We ran r²SCAN+rVV10 on BiY4Se2 (Cmcm) and found that its absorptive part of the interband relative permittivity at 3 eV is 8.0 and its absorptive part of the interband relative permittivity at 5 eV is 6.9.
We ran r²SCAN+rVV10 on Rb2SrMgBr6 (P21/c) and found that its me* is 0.34 m_0.
We ran r2SCAN meta-GGA on Ti2Hf3As3 (P63/mcm) and found that its absorptive part of the interband relative permittivity at 0.5 eV is 55, its absorptive part of the interband relative permittivity at 0.75 eV is 46, its absorptive part of the interband relative permittivity at 1 eV is 35, its absorptive part of the interband relative permittivity at 1.25 eV is 29, its absorptive part of the interband relative permittivity at 1.5 eV is 26 and its absorptive part of the interband relative permittivity at 2 eV is 19.
When C4H10CuIN2 (C2/m) is calculated with r²SCAN+rVV10, the me* (12° from [100]) is 0.38 m_0, the electron mass parallel to the b-axis is 0.82 m_0 and the effective mass of electrons at an angle of 12° to the normal of the ab plane is 1.3 m_0.
When Zr7In3 (C2/m) is calculated with r2SCAN meta-GGA, the reflectivity at 450 nm is 51 %, the reflectivity at 550 nm is 56 %, the reflectivity at 633 nm is 56 % and the reflectivity at 650 nm is 56 %.
When ZrTeSe2 (P21/m) is calculated with r²SCAN+rVV10, the Bader volume averaged over Zr sites is 13.7 Å³, the Bader volume averaged over Te sites is 34.3 Å³ and the Bader volume averaged over Se sites is 27.5 Å³.
When MoWO6 (Amm2) is calculated with r²SCAN shifted to the HSE06 gap, the refractive index extrapolated to infinite wavelength is 2.27, the ion-clamped dielectric constant is 5.15, the index of refraction at 589 nm is 2.38, the Δn (long-wavelength limit) is 0.197, the optical anisotropy Δn (589 nm) is 0.255 and the constringence is 15.
When GaIn6Mg2 (C2/m) is calculated with r2SCAN meta-GGA, the real relative permittivity (n² − k²) at 633 nm is -44 and the ε″(633 nm) is 18.
When AuBi2Sb2 (C2/m) is calculated with r²SCAN+rVV10, the CIE 1976 lightness is 96, the CIE a* is 0.00, the CIELAB yellow-blue coordinate b* is 1 and the C* is 1.
We ran r²SCAN+U+rVV10 on CoBa2Cl6 (P21/c) and found that its Co-site Vzz is 8.35 ×10²¹ V/m², its ηQ(Co) is 0.08, its magnitude of the Co quadrupole coupling constant is 84.8 MHz and its highest ν_NQR(Co) is 18.2 MHz.
When Ag3HgCl6 (P21/c) is calculated with r²SCAN+rVV10, the V/N is 23 A^3/atom.
We ran r2SCAN meta-GGA on Pt (P63/mmc) and found that its ρλ product along the least favorable axis is 9.12 ×10⁻¹⁶ Ω m².
When AlAcIO6 (P312) is calculated with r2SCAN meta-GGA, the iodine 5p occupation number per atom is 1.8, the occupied I 5p band centre relative to EF is -7.87 eV, the oxygen 2p occupation number per atom is 4.8 and the occupied O 2p band centre relative to EF is -4.30 eV.
When WCa2BaN4 (Pmn21) is calculated with r2SCAN meta-GGA, the magnitude of the Ca quadrupole coupling constant is 1.81 MHz, the highest ν_NQR(Ca) is 0.373 MHz, the W-site Vzz is 11.4 ×10²¹ V/m² and the ηQ(W) is 0.14.
When Sc6C2OS3 (C2/m) is calculated with r2SCAN meta-GGA, the Sc 3d partial density of states at the Fermi level per eV per Sc atom is 0.53, the C 2p partial density of states at the Fermi level per eV per C atom is 0.059, the O 2p partial density of states at the Fermi level per eV per O atom is 0.037 and the S 3p partial density of states at the Fermi level per eV per S atom is 0.056.
When NaCsAsH (P3m1) is calculated with r²SCAN+rVV10, the energy above the convex hull is 0.0 meV/atom, the cohesive energy of the solid is 2.30 eV per atom and the mass per unit volume is 3.39 g/cm^3.
When the 151Eu Mössbauer spectrum of EuIr4B4 (P42/n) is calculated with r2SCAN meta-GGA, the Eu isomer shift δ (vs. EuF3) is -7.9 mm/s, the signed quadrupole coupling constant (QCC) of Eu is 15.45 mm/s, the Eu-site Vzz is 12.3 ×10²¹ V/m² and the ηQ(Eu) is 0.01.
We ran r2SCAN meta-GGA on Pt6Rh2V (C2/m) and found that its DOS(EF) (with SOC) is 1.10 per eV per atom and its cohesive energy Ec including the spin-orbit interaction is 5.37 eV per atom.
We ran HSE06 hybrid DFT on CuCs2Cl5 (I4mm) and found that its calculated direct band gap is 1.34 eV and its calculated E_gap with SO coupling is 1.06 eV.
We ran r²SCAN+U on MoTiHfO6 (P42nm) and found that its abs(m_spin) on Mo (SOC) is 1.12 μB.
We ran r2SCAN meta-GGA on Sc10Ge6C (P-31m) and found that its Bader volume averaged over Sc sites is 12.1 Å³, its Bader volume averaged over Ge sites is 30.7 Å³ and its Bader volume averaged over C sites is 19.2 Å³.
We ran r2SCAN meta-GGA on Pt9IrRh2 (P4/mmm) and found that its average net Bader charge per Rh atom is 0.26 e, its average net Bader charge per Ir atom is 0.15 e and its average net Bader charge per Pt atom is -0.07 e.
We ran r2SCAN meta-GGA on MoW3Nb2 (Imma) and found that its volume-normalized absorption cross section of a small nanosphere in water (400–700 nm) is 11 μm²/μm³ and its volume-normalized absorption cross section of a small nanosphere in water (700–1350 nm) is 4.1 μm²/μm³.
We ran r²SCAN+rVV10 on Ba3InSe4Cl (I4/mcm) and found that its electron density-of-states effective mass is 0.50 m_0, its 300 K effective density of conduction-band states NC is 8.8e+18 cm^-3, its spacing of the two lowest CBs is 0.30 eV, its mh is 1.3 m_0, its hole DOS mass mdh is 1.6 m_0 and its effective density of states in the valence band at 300 K is 5e+19 cm^-3.